Simulation summary

With r2SCAN+SOC, we obtain for monoclinic sodium thallium zinc sulfide (NaTlZnS₂) (#12) a hole effective mass m_h* harmonically averaged over directions of 0.515 m_e. With r2SCAN+D3(BJ)-ATM, we obtain for K2Li2SnSe4 (C2/m) (remark: doubtful) a hole effective mass m_h* harmonically averaged over directions of 0.727 m_e. With r2SCAN meta-GGA, we obtain for KLi2As (R-3m) a hole effective mass m_h* harmonically averaged over directions of 0.407 m_e. With TASK, we obtain for trigonal CaInGeH (#156) a hole effective mass m_h* harmonically averaged over directions of 0.311 m_e. Calculations on monoclinic Ir₂SbAsSe₂ (#4) with r2SCAN meta-GGA yield a hole effective mass m_h* harmonically averaged over directions of 0.434 m_e, a highest Γ-point phonon frequency of the simulation cell of 260.8 cm⁻¹ and an alloy formation enthalpy from the P213 parent compounds IrSbSe and IrAsSe of 30.36 meV atom⁻¹. With mTASK, we obtain for cubic barium calcium gold antimonide (BaCaAuSb) (#216) a hole effective mass m_h* harmonically averaged over directions of 0.227 m_e. Calculations on rhombohedral magnesium lead tin sulfide (MgPb₃SnS₅) (#160) with TASK yield a hole effective mass m_h* harmonically averaged over directions of 0.223 m_e. With r2SCAN meta-GGA, we obtain for tetragonal indium gallium nitride (In₂Ga₅N₇) (#119) a hole effective mass m_h* harmonically averaged over directions of 0.308 m_e. With r2SCAN meta-GGA, we obtain for Al3P2As (Imm2) a hole effective mass m_h* harmonically averaged over directions of 0.366 m_e. Calculations on triclinic In₄BiSb₃S₄ (#1) with HSE06+D3(BJ) yield a hole effective mass m_h* harmonically averaged over directions of 0.415 m_e, a highest Γ-point phonon frequency of the simulation cell of 299.8 cm⁻¹ and an alloy formation enthalpy from the C2/m parent compounds InSbS and InBiS of 0.147 meV atom⁻¹. With DFT (PBEsol), we obtain for monoclinic yttrium indium niobium oxide (YInNb₂O₈) (#3) a hole effective mass m_h* harmonically averaged over directions of 1.771 m_e and a highest Γ-point phonon frequency of the simulation cell of 795.0 cm⁻¹. Calculations on orthorhombic yttrium gallium aluminum nitride (YGaAl₂N₄) (#25) with r2SCAN meta-GGA yield a hole effective mass m_h* harmonically averaged over directions of 1.558 m_e. Calculations on hexagonal lithium magnesium phosphide (LiMgP) (#186) with LAK yield a hole effective mass m_h* harmonically averaged over directions of 0.581 m_e. With r2SCAN+rVV10, we obtain for AgAlSnS4 (I-4) a hole effective mass m_h* harmonically averaged over directions of 1.789 m_e. Calculations on rhombohedral Pb₃Cd₂S₂Se₃ (#160) with r2SCAN meta-GGA yield a hole effective mass m_h* harmonically averaged over directions of 0.521 m_e. Calculations on cubic MgSeO (#198) with r2SCAN meta-GGA yield a hole effective mass m_h* harmonically averaged over directions of 1.303 m_e, an arithmetic mean of the Voigt and Reuss shear moduli of 48.89 GPa, a Young's modulus (Voigt–Reuss–Hill average) of 123.2 GPa, a highest Γ-point phonon frequency of the simulation cell of 560.5 cm⁻¹, a Poisson's ratio from the Hill-averaged bulk and shear moduli of 0.260 and a longitudinal sound speed in the polycrystalline material of 5.825 km s⁻¹.